First-principles data

## gaseous LiI, name: lithium iodide
B2GP-PLYP-D3(BJ)//ωB97X-D3(BJ) results
remark: not checked against measurements
vertical ionization energy: 8.37 eV
IP_ad: 8.16 eV
VEA: 0.67 eV
adiabatic electron affinity: 0.74 eV
vertical photodetachment energy of the anion: 0.76 eV

## gaseous RhO2, name: rhodium dioxide
r2SCAN-D4//ωB97X-D3(BJ) results
remark: not checked against measurements; the double hybrid and the other functionals disagree
vertical ionization energy: 9.85 eV
IP_ad: 9.87 eV
vertical photodetachment energy of the anion: 2.54 eV

## gaseous MoO2H, name: hydridodioxomolybdenum
PBE0-D3(BJ)//ωB97X-D3(BJ) results
remark: not checked against measurements
vertical ionization energy: 9.33 eV
adiabatic ionization energy (rearranged cation): 7.92 eV
VEA: 1.74 eV
adiabatic electron affinity: 2.25 eV
vertical photodetachment energy of the anion: 2.89 eV

## gaseous Rh(allyl)(CO)3, name: (allyl)tricarbonylrhodium
ωB97M-V//ωB97X-D3(BJ) results
remark: not checked against measurements
vertical ionization energy: 7.93 eV
IP_ad: 7.28 eV
electron affinity (adiabatic, anion rearranged): 0.54 eV
vertical photodetachment energy of the anion in its rearranged form: 1.57 eV

## gaseous IrO(OH), name: hydroxooxoiridium
B2GP-PLYP-D3(BJ)//ωB97X-D3(BJ) results
remark: not checked against measurements; spin-contaminated
vertical ionization energy: 9.95 eV

## gaseous BMe(OH)2, name: dihydroxy(methyl)borane
ωB97M-V//ωB97X-D3(BJ) results
remark: not checked against measurements
vertical ionization energy: 11.84 eV
IP_ad: 10.51 eV

## gaseous WOI, name: iodooxotungsten
CCSD(T)//ωB97X-D3(BJ) results
remark: not checked against measurements
vertical ionization energy: 8.54 eV
IP_ad: 8.16 eV

## gaseous CuBr2, name: copper dibromide
CCSD(T)//ωB97X-D3(BJ) results
vertical ionization energy: 10.00 eV

## gaseous In(EtCp)Me, name: (ethylcyclopentadienyl)(methyl)indium
B2GP-PLYP-D3(BJ)//ωB97X-D3(BJ) results
remark: not checked against measurements
vertical ionization energy: 6.26 eV
IP_ad: 5.69 eV
VEA: 1.09 eV
electron affinity (adiabatic, anion rearranged): 1.80 eV
vertical photodetachment energy of the anion in its rearranged form: 2.43 eV

## gaseous TaH2Cl, name: chlorodihydridotantalum
PBE0-D3(BJ)//ωB97X-D3(BJ) results
remark: not checked against measurements
vertical ionization energy: 8.09 eV
IP_ad: 7.76 eV
VEA: 0.99 eV

## gaseous SbCl3(NH3), name: amminetrichloroantimony
PBE0-D3(BJ)//ωB97X-D3(BJ) results
remark: not checked against measurements
vertical ionization energy: 9.57 eV
IP_ad: 8.97 eV
electron affinity (adiabatic, anion in loosely held pieces): 1.67 eV
vertical photodetachment energy of the anion (loosely associated fragments): 3.75 eV

## gaseous TaS2, name: tantalum disulfide
ωB97M-V//ωB97X-D3(BJ) results
remark: not checked against measurements
vertical ionization energy: 8.31 eV
IP_ad: 8.25 eV